DFT results

SnMoO5 (P21/m), +1.6% biaxial strain in the (001) plane | rev-vdW-DF2 | V/N 12.9 Å³/atom